[r2SCAN+U] LiFe(SeO4)2 in C2/m: mean electron effective mass = 9.60 m_e
[r²SCAN] PbHg2TeO6 in R-3: mean electron effective mass = 0.48 m_e
[r2SCAN+rVV10] Mg5O4(OH)2 in P-3m1: mean electron effective mass = 0.58 m_e
[r²SCAN] GdWO4Cl in C2/m: mean electron effective mass = 1.60 m_e
[r2SCAN+rVV10] C5H5O3N in P-1: mean electron effective mass = 5.00 m_e
[r2SCAN+rVV10] Hg3SnO2F6 in P-3m1: mean electron effective mass = 0.61 m_e
[r2SCAN+rVV10] SeS in C2: mean electron effective mass = 0.86 m_e
[r²SCAN] moëloite (Pb6Sb6S17): mean electron effective mass = 0.49 m_e
[r²SCAN] CaLa2PtO6 in P21/c: mean electron effective mass = 2.40 m_e
[r2SCAN+U] Sr4Fe3ReO12 in Im-3m: mean electron effective mass = 5.80 m_e
[r²SCAN] Rb4SiO4 in C2/c: mean electron effective mass = 0.47 m_e
[r2SCAN+U] VOF in P21/c: mean electron effective mass = 9.30 m_e
[r2SCAN+rVV10] C8H6BrNS2 in P21: mean electron effective mass = 7.40 m_e
[r2SCAN+U] rhombohedral CoZrF6 in R-3: mean electron effective mass = 33.00 m_e
[r²SCAN] Rb2TlAlF6 in Fm-3m: mean electron effective mass = 1.40 m_e
[r2SCAN+U+rVV10] Cs3SrCr2Cl9 in C2: mean electron effective mass = 1.90 m_e
[r2SCAN+rVV10] DyCdInCl6 in P-31c: mean electron effective mass = 0.74 m_e
[r²SCAN] Cs3(BF4)F2 in Cmc21: mean electron effective mass = 0.57 m_e
[r²SCAN] Y6MgSi2Se14 in P3: mean electron effective mass = 0.91 m_e
[r2SCAN+rVV10] La2S3 in R-3c: mean electron effective mass = 1.60 m_e
[r2SCAN+rVV10] CsBaVS4 in P21/m: mean electron effective mass = 3.80 m_e
[r²SCAN] Y2BeO4 in Pnma: mean electron effective mass = 0.55 m_e
[r2SCAN+rVV10] K2Ag2MgBr6 in C2/m: mean electron effective mass = 0.38 m_e
[r2SCAN+rVV10] CsK2HgCl5 in Immm: mean electron effective mass = 0.75 m_e